- CH$_3$CCH on Al-terminated Ni$_2$Al$_3$(10$\bar{1}$1): rev-vdW-DF2 (remark: this method missed its lab check on binding energies) harmonic free energy of adsorption at 10 Pa (200 °C) -1.35 eV, harmonic free energy of adsorption at 10 Pa (300 °C) -1.07 eV, harmonic free energy of adsorption at 10 Pa (400 °C) -0.80 eV
- CH$_3$CH(CH$_3$)NH$_2$ adsorbed on the Al/Cu-terminated (101) surface of θ-CuAl$_2$: r2SCAN+rVV10//rev-vdW-DF2 (remark: the same calculation in rev-vdW-DF2 missed its lab check on binding energies) harmonic free energy of adsorption at 10 Pa (200 °C) -0.06 eV, harmonic free energy of adsorption at 10 Pa (300 °C) 0.19 eV, harmonic free energy of adsorption at 10 Pa (400 °C) 0.44 eV
- CH$_3$F adsorbed on the Si/Ti-terminated Ti$_5$Si$_3$(0001) surface: rev-vdW-DF2 (remark: this method missed its lab check on binding energies; the program warned about an electronic state) harmonic free energy of adsorption at 10 Pa (200 °C) 0.51 eV, harmonic free energy of adsorption at 10 Pa (300 °C) 0.72 eV, harmonic free energy of adsorption at 10 Pa (400 °C) 0.93 eV
- Al(CH3)2F adsorbed on Al/Ru-terminated RuAl(110): rev-vdW-DF2 (remark: this method missed its lab check on binding energies; some starts fell apart, so it may be short-lived) harmonic free energy of adsorption at 10 Pa (200 °C) -0.43 eV, harmonic free energy of adsorption at 10 Pa (300 °C) -0.15 eV, harmonic free energy of adsorption at 10 Pa (400 °C) 0.12 eV
- Al(CH3CH(CH2)CH3)2(EtCp) adsorbed on Al-terminated NiAl(100): rev-vdW-DF2 (remark: this method missed its lab check on binding energies; a bond is so stretched that an adsorbate may be little more than its pieces; an adsorbate's ring lies on the surface, and has nearly left its metal; some starts fell apart, so it may be short-lived) harmonic free energy of adsorption at 10 Pa (200 °C) -1.36 eV, harmonic free energy of adsorption at 10 Pa (300 °C) -1.01 eV, harmonic free energy of adsorption at 10 Pa (400 °C) -0.66 eV
- CH2NH adsorbed on Al/Cu-terminated η2-CuAl(001) (axes b < c < a): RPBE//rev-vdW-DF2 (remark: the same calculation in rev-vdW-DF2 missed its lab check on binding energies) harmonic free energy of adsorption at 10 Pa (200 °C) -0.15 eV, harmonic free energy of adsorption at 10 Pa (300 °C) 0.13 eV, harmonic free energy of adsorption at 10 Pa (400 °C) 0.40 eV
- SiCl$_3$I on Si-terminated Mo$_5$Si$_3$(110): rev-vdW-DF2 (remark: this method missed its lab check on binding energies) harmonic free energy of adsorption at 10 Pa (200 °C) 0.62 eV, harmonic free energy of adsorption at 10 Pa (300 °C) 0.87 eV, harmonic free energy of adsorption at 10 Pa (400 °C) 1.12 eV
- cyclo[C(CH3)(SiCl3)CHCHCHCH] adsorbed on Si-terminated ZrSi2(021) (axes c < a < b): optB88-vdW//rev-vdW-DF2 (remark: the same calculation in rev-vdW-DF2 missed its lab check on binding energies) harmonic free energy of adsorption at 10 Pa (200 °C) 0.27 eV, harmonic free energy of adsorption at 10 Pa (300 °C) 0.57 eV, harmonic free energy of adsorption at 10 Pa (400 °C) 0.87 eV
- CH$_2$CO(ads) on Ir(100): rev-vdW-DF2 (remark: this method missed its lab check on binding energies) harmonic free energy of adsorption at 10 Pa (200 °C) -0.97 eV, harmonic free energy of adsorption at 10 Pa (300 °C) -0.68 eV, harmonic free energy of adsorption at 10 Pa (400 °C) -0.40 eV
- Si$_2$Cl$_6$ adsorbed on the TiSi$_2$ (131) facet terminated by silicon and titanium (C54 structure, a axis shortest, c axis longest): rev-vdW-DF2 (remark: this method missed its lab check on binding energies) harmonic free energy of adsorption at 10 Pa (200 °C) 0.16 eV, harmonic free energy of adsorption at 10 Pa (300 °C) 0.42 eV, harmonic free energy of adsorption at 10 Pa (400 °C) 0.68 eV